Computed values

At the scalar-relativistic PBE0 level, the O–Pb pair (neutral atoms, isolated) (lowest electronic state found, head-on collision, by centre-of-mass energy) (remark: not checked against measurements) shows a minimum interatomic separation R<sub>min</sub> in a collision at 300 eV of 0.723 Å, a minimum interatomic separation R<sub>min</sub> in a collision at 1000 eV of 0.507 Å and a minimum interatomic separation R<sub>min</sub> in a collision at 3000 eV of 0.3407 Å.
According to scalar-relativistic CCSD(T), the O–In pair (neutral atoms, isolated) (lowest electronic state found, head-on collision, by centre-of-mass energy) (remark: not checked against measurements) has a minimum interatomic separation R<sub>min</sub> in a collision at 1 eV of 1.486 Å, a minimum interatomic separation R<sub>min</sub> in a collision at 3 eV of 1.431 Å, a minimum interatomic separation R<sub>min</sub> in a collision at 10 eV of 1.309 Å, a minimum interatomic separation R<sub>min</sub> in a collision at 30 eV of 1.137 Å, a minimum interatomic separation R<sub>min</sub> in a collision at 100 eV of 0.893 Å and a minimum interatomic separation R<sub>min</sub> in a collision at 300 eV of 0.672 Å.
At the scalar-relativistic r2SCAN level, the Ni–Tl pair (neutral atoms, isolated) (lowest electronic state found, head-on collision, by centre-of-mass energy) (remark: not checked against measurements; lacks spin-orbit coupling, which matters here) shows a minimum interatomic separation R<sub>min</sub> in a collision at 1 eV of 1.920 Å, a minimum interatomic separation R<sub>min</sub> in a collision at 3 eV of 1.808 Å, a minimum interatomic separation R<sub>min</sub> in a collision at 10 eV of 1.619 Å, a minimum interatomic separation R<sub>min</sub> in a collision at 30 eV of 1.402 Å and a minimum interatomic separation R<sub>min</sub> in a collision at 100 eV of 1.138 Å.
At the scalar-relativistic Hartree-Fock level, the Ca–Sn pair (neutral atoms, isolated) (lowest electronic state found, head-on collision, by centre-of-mass energy) (remark: not checked against measurements) shows a minimum interatomic separation R<sub>min</sub> in a collision at 1 eV of 2.373 Å, a minimum interatomic separation R<sub>min</sub> in a collision at 3 eV of 2.183 Å, a minimum interatomic separation R<sub>min</sub> in a collision at 10 eV of 1.831 Å, a minimum interatomic separation R<sub>min</sub> in a collision at 30 eV of 1.484 Å, a minimum interatomic separation R<sub>min</sub> in a collision at 100 eV of 1.141 Å and a minimum interatomic separation R<sub>min</sub> in a collision at 300 eV of 0.849 Å.
According to scalar-relativistic r2SCAN, the Rb–I pair (neutral atoms, isolated) (lowest electronic state found, head-on collision, by centre-of-mass energy) (remark: not checked against measurements) has a minimum interatomic separation R<sub>min</sub> in a collision at 1 eV of 2.261 Å, a minimum interatomic separation R<sub>min</sub> in a collision at 3 eV of 2.154 Å, a minimum interatomic separation R<sub>min</sub> in a collision at 10 eV of 1.925 Å, a minimum interatomic separation R<sub>min</sub> in a collision at 30 eV of 1.615 Å, a minimum interatomic separation R<sub>min</sub> in a collision at 100 eV of 1.259 Å and a minimum interatomic separation R<sub>min</sub> in a collision at 300 eV of 0.959 Å.
According to scalar-relativistic r2SCAN, the Rb–Hg pair (neutral atoms, isolated) (lowest electronic state found, head-on collision, by centre-of-mass energy) (remark: not checked against measurements) has a minimum interatomic separation R<sub>min</sub> in a collision at 1 eV of 2.646 Å, a minimum interatomic separation R<sub>min</sub> in a collision at 3 eV of 2.288 Å, a minimum interatomic separation R<sub>min</sub> in a collision at 10 eV of 1.876 Å, a minimum interatomic separation R<sub>min</sub> in a collision at 30 eV of 1.545 Å, a minimum interatomic separation R<sub>min</sub> in a collision at 100 eV of 1.225 Å and a minimum interatomic separation R<sub>min</sub> in a collision at 300 eV of 0.969 Å.
According to scalar-relativistic PBE0, an isolated pair of neutral Na and Cs atoms (lowest electronic state found, head-on collision, by centre-of-mass energy) (remark: not checked against measurements) has a minimum interatomic separation R<sub>min</sub> in a collision at 1 eV of 2.468 Å, a minimum interatomic separation R<sub>min</sub> in a collision at 3 eV of 2.119 Å, a minimum interatomic separation R<sub>min</sub> in a collision at 10 eV of 1.729 Å, a minimum interatomic separation R<sub>min</sub> in a collision at 30 eV of 1.378 Å, a minimum interatomic separation R<sub>min</sub> in a collision at 100 eV of 1.022 Å and a minimum interatomic separation R<sub>min</sub> in a collision at 300 eV of 0.772 Å.
According to scalar-relativistic ωB97M-V, the C–Tc pair (neutral atoms, isolated) (lowest electronic state found, head-on collision, by centre-of-mass energy) (remark: not checked against measurements) has a minimum interatomic separation R<sub>min</sub> in a collision at 1000 eV of 0.4014 Å and a minimum interatomic separation R<sub>min</sub> in a collision at 3000 eV of 0.2582 Å.
At the scalar-relativistic MP2 level, the N–Se pair (neutral atoms, isolated) (lowest electronic state found, head-on collision, by centre-of-mass energy) (remark: not checked against measurements) shows a minimum interatomic separation R<sub>min</sub> in a collision at 1 eV of 1.308 Å, a minimum interatomic separation R<sub>min</sub> in a collision at 3 eV of 1.264 Å, a minimum interatomic separation R<sub>min</sub> in a collision at 10 eV of 1.165 Å, a minimum interatomic separation R<sub>min</sub> in a collision at 30 eV of 1.020 Å, a minimum interatomic separation R<sub>min</sub> in a collision at 100 eV of 0.812 Å and a minimum interatomic separation R<sub>min</sub> in a collision at 1000 eV of 0.3934 Å.
At the scalar-relativistic LDA level, an isolated pair of neutral Al and Se atoms (lowest electronic state found, head-on collision, by centre-of-mass energy) (remark: not checked against measurements; the basis may hold a barely bound electron too tightly) shows a minimum interatomic separation R<sub>min</sub> in a collision at 300 eV of 0.698 Å.
At the scalar-relativistic MP2 level, the O–La pair (neutral atoms, isolated) (lowest electronic state found, head-on collision, by centre-of-mass energy) (remark: not checked against measurements; less sure, as one determinant describes the pair poorly; the basis may hold a barely bound electron too tightly) shows a minimum interatomic separation R<sub>min</sub> in a collision at 3000 eV of 0.3125 Å.
At the scalar-relativistic LDA level, the Y–Cs pair (neutral atoms, isolated) (lowest electronic state found, head-on collision, by centre-of-mass energy) (remark: not checked against measurements) shows a minimum interatomic separation R<sub>min</sub> in a collision at 1 eV of 2.433 Å, a minimum interatomic separation R<sub>min</sub> in a collision at 3 eV of 2.220 Å, a minimum interatomic separation R<sub>min</sub> in a collision at 10 eV of 1.925 Å, a minimum interatomic separation R<sub>min</sub> in a collision at 30 eV of 1.619 Å, a minimum interatomic separation R<sub>min</sub> in a collision at 100 eV of 1.277 Å and a minimum interatomic separation R<sub>min</sub> in a collision at 300 eV of 0.975 Å.
At the scalar-relativistic MP2 level, the O–Tl pair (neutral atoms, isolated) (lowest electronic state found, head-on collision, by centre-of-mass energy) (remark: not checked against measurements) shows a minimum interatomic separation R<sub>min</sub> in a collision at 1000 eV of 0.503 Å and a minimum interatomic separation R<sub>min</sub> in a collision at 3000 eV of 0.3384 Å.
According to scalar-relativistic ωB97M-V, an isolated pair of neutral Ne and P atoms (lowest electronic state found, head-on collision, by centre-of-mass energy) (remark: not checked against measurements) has a minimum interatomic separation R<sub>min</sub> in a collision at 1000 eV of 0.3496 Å and a minimum interatomic separation R<sub>min</sub> in a collision at 3000 eV of 0.2146 Å.
At the scalar-relativistic ωB97M-V level, the Mn–Nb pair (neutral atoms, isolated) (lowest electronic state found, head-on collision, by centre-of-mass energy) (remark: not checked against measurements) shows a minimum interatomic separation R<sub>min</sub> in a collision at 1000 eV of 0.590 Å and a minimum interatomic separation R<sub>min</sub> in a collision at 3000 eV of 0.4089 Å.
At the scalar-relativistic CCSD(T) level, the Ga–Xe pair (neutral atoms, isolated) (lowest electronic state found, head-on collision, by centre-of-mass energy) (remark: not checked against measurements) shows a minimum interatomic separation R<sub>min</sub> in a collision at 1 eV of 2.515 Å, a minimum interatomic separation R<sub>min</sub> in a collision at 3 eV of 2.178 Å, a minimum interatomic separation R<sub>min</sub> in a collision at 10 eV of 1.807 Å, a minimum interatomic separation R<sub>min</sub> in a collision at 30 eV of 1.484 Å, a minimum interatomic separation R<sub>min</sub> in a collision at 100 eV of 1.154 Å and a minimum interatomic separation R<sub>min</sub> in a collision at 300 eV of 0.901 Å.
At the scalar-relativistic MP2 level, the Sc–Fe pair (neutral atoms, isolated) (lowest electronic state found, head-on collision, by centre-of-mass energy) (remark: not checked against measurements) shows a minimum interatomic separation R<sub>min</sub> in a collision at 100 eV of 0.876 Å, a minimum interatomic separation R<sub>min</sub> in a collision at 300 eV of 0.689 Å, a minimum interatomic separation R<sub>min</sub> in a collision at 1000 eV of 0.504 Å and a minimum interatomic separation R<sub>min</sub> in a collision at 3000 eV of 0.337 Å.
At the scalar-relativistic CCSD(T) level, the Mg–Tc pair (neutral atoms, isolated) (lowest electronic state found, head-on collision, by centre-of-mass energy) (remark: not checked against measurements) shows a minimum interatomic separation R<sub>min</sub> in a collision at 1 eV of 2.172 Å, a minimum interatomic separation R<sub>min</sub> in a collision at 3 eV of 1.858 Å, a minimum interatomic separation R<sub>min</sub> in a collision at 10 eV of 1.551 Å, a minimum interatomic separation R<sub>min</sub> in a collision at 30 eV of 1.274 Å, a minimum interatomic separation R<sub>min</sub> in a collision at 1000 eV of 0.503 Å and a minimum interatomic separation R<sub>min</sub> in a collision at 3000 eV of 0.3322 Å.
According to scalar-relativistic ωB97M-V, the Rb–Ag pair (neutral atoms, isolated) (lowest electronic state found, head-on collision, by centre-of-mass energy) (remark: not checked against measurements) has a minimum interatomic separation R<sub>min</sub> in a collision at 1000 eV of 0.671 Å and a minimum interatomic separation R<sub>min</sub> in a collision at 3000 eV of 0.4743 Å.
According to scalar-relativistic PBE0, the C–O pair (neutral atoms, isolated) (lowest electronic state found, head-on collision, by centre-of-mass energy) (remark: not checked against measurements) has a minimum interatomic separation R<sub>min</sub> in a collision at 1000 eV of 0.2164 Å and a minimum interatomic separation R<sub>min</sub> in a collision at 3000 eV of 0.1174 Å.
At the scalar-relativistic LDA level, an isolated pair of neutral Te and Pt atoms (lowest electronic state found, head-on collision, by centre-of-mass energy) (remark: not checked against measurements; lacks spin-orbit coupling, which matters here) shows a minimum interatomic separation R<sub>min</sub> in a collision at 1 eV of 1.837 Å, a minimum interatomic separation R<sub>min</sub> in a collision at 3 eV of 1.787 Å, a minimum interatomic separation R<sub>min</sub> in a collision at 10 eV of 1.671 Å, a minimum interatomic separation R<sub>min</sub> in a collision at 30 eV of 1.499 Å and a minimum interatomic separation R<sub>min</sub> in a collision at 100 eV of 1.258 Å.
At the scalar-relativistic LDA level, the F–Ge pair (neutral atoms, isolated) (lowest electronic state found, head-on collision, by centre-of-mass energy) (remark: not checked against measurements) shows a minimum interatomic separation R<sub>min</sub> in a collision at 1 eV of 1.275 Å, a minimum interatomic separation R<sub>min</sub> in a collision at 3 eV of 1.240 Å, a minimum interatomic separation R<sub>min</sub> in a collision at 10 eV of 1.153 Å, a minimum interatomic separation R<sub>min</sub> in a collision at 30 eV of 1.019 Å, a minimum interatomic separation R<sub>min</sub> in a collision at 100 eV of 0.824 Å and a minimum interatomic separation R<sub>min</sub> in a collision at 300 eV of 0.613 Å.
At the scalar-relativistic ωB97M-V level, the As–Pb pair (neutral atoms, isolated) (lowest electronic state found, head-on collision, by centre-of-mass energy) (remark: not checked against measurements) shows a minimum interatomic separation R<sub>min</sub> in a collision at 300 eV of 0.944 Å, a minimum interatomic separation R<sub>min</sub> in a collision at 1000 eV of 0.700 Å and a minimum interatomic separation R<sub>min</sub> in a collision at 3000 eV of 0.512 Å.
According to scalar-relativistic ωB97M-V, the Cs–Os pair (neutral atoms, isolated) (lowest electronic state found, head-on collision, by centre-of-mass energy) (remark: not checked against measurements; lacks spin-orbit coupling, which matters here) has a minimum interatomic separation R<sub>min</sub> in a collision at 1 eV of 2.149 Å, a minimum interatomic separation R<sub>min</sub> in a collision at 3 eV of 1.988 Å, a minimum interatomic separation R<sub>min</sub> in a collision at 10 eV of 1.773 Å, a minimum interatomic separation R<sub>min</sub> in a collision at 30 eV of 1.547 Å and a minimum interatomic separation R<sub>min</sub> in a collision at 100 eV of 1.272 Å.